{"compound": "m-HfO₂", "system": "manganese-on-hafnium substitution (Mn_Hf), charge -2, spin 5/2, about C1 symmetry, nucleus: Hf with 7 O at 1.96 to 2.28 Å, 3.83 Å from the atom with the most spin", "method": "DD-PBE0 on HSE06 geometries", "remark": "hardly checked against measurements for such a metal; the isotropic part lacks core polarization", "A_iso(¹⁷⁷Hf) [MHz]": 2.27, "¹⁷⁷Hf anisotropic hyperfine parameter b (A∥ = a + 2b) [MHz]": 0.11}